First-principles data

Compound & Space group & Case & Functional & Remark & Result \\
\hline
MgYAu2Cd2 & P-3m1 & +0.5% biaxial strain in the (0001) plane & LDA+SOC & - & calculated band gap 0.00 eV \\
VPb2Cl6 & C2/m & - & rMS-RPBEl & - & electron effective mass 1.06 m_e \\
Ca4As2HBr & R-3m & - & r2SCAN & - & hole mass (harmonic mean over directions) 0.778 m_e \\
PtCd5 & P-6m2 & - & HSE06 & - & calculated band gap 0.00 eV \\
Sr2AuGa3 & P-6m2 & - & PBEsol & - & resistivity times mean free path, ρλ (along c) 13.47 10⁻¹⁶ Ω m² \\
InGaPBi & P3m1 & - & WC & - & lowest optical phonon at the zone centre (negative if imaginary) 33.31 cm⁻¹ \\
ScHf2NbO8 & I-4 & - & MACE-MPA-0 (machine-learned potential) & - & lowest optical phonon at the zone centre (negative if imaginary) 85.15 cm⁻¹ \\
ZrVSi2O7 & C2 & - & CHGNet 0.3.0 (machine-learned potential) & without LO-TO splitting & highest zone-center phonon 1008 cm-1 \\
LaAuGa6 & P4/mmm & -1% biaxial strain in the (100) plane & HSE06 & - & lowest optical phonon at the zone centre (negative if imaginary) 43.96 cm⁻¹ \\
H2AlBr5 & P1 & - & HSE06+D3(BJ) & - & lowest optical phonon at the zone centre (negative if imaginary) 33.55 cm⁻¹ \\
titanium & Fddd & - & LDA & - & density of states within about 0.2 eV of the Fermi level 2.121 states/eV per atom; mean Fermi velocity 2.328 10⁵ m/s \\
ScIr3 & Pm-3m & on the lattice of VIr3 & TM & - & density of states within about 0.2 eV of the Fermi level 0.933 states/eV per atom; mean Fermi velocity 4.364 10⁵ m/s \\
Mg3Te2Se & Immm & - & r2SCAN & without LO-TO splitting & highest zone-center phonon 228 cm-1 \\
CaCuGeSi2 & I4mm & - & r2SCAN & - & volume 17.6 Å³/atom \\
NbWSnP & Imm2 & - & LDA & - & volume 17.2 Å³/atom \\
ScIn3Se6 & R3 & on the lattice of ScIn3S6 & r2SCAN & - & lowest optical phonon at the zone centre (negative if imaginary) 49.10 cm⁻¹; mean electronic relative permittivity 9.560; long-wavelength refractive index (mean over directions) 3.092 \\
K5H4F & C2/m & - & HISS & - & volume 21.6 Å³/atom \\
Ge7C & Amm2 & - & r2SCAN & - & formation energy 0.33 eV/atom \\
TaMoSe2Te2 & P3m1 & - & BEEF-vdW & - & density of states within about 0.2 eV of the Fermi level 0.494 states/eV per atom \\
strontium carbonate & Imm2 & - & r2SCAN & - & lowest optical phonon at the zone centre (negative if imaginary) 100.5 cm⁻¹ \\
HfTi3CN3 & Pm-3m & - & PBEsol & - & density 7.775 g/cm³; mean distance to the nearest neighbour 2.157 Å; lattice constant a 4.315 Å; mean distance from the Ti site to its 6 nearest neighbours 2.157 Å \\
NaPSe3 & C2/m & - & PBEsol & - & formation energy -0.42 eV/atom \\
TiPd7 & I4/mmm & +1.2% biaxial strain in the (100) plane & EAM (force field) & without LO-TO splitting & highest zone-center phonon 251 cm-1 \\
YAgTe2 & P-3m1 & - & r²SCAN+D3(BJ)-ATM & - & hole mass (harmonic mean over directions) 0.251 m_e \\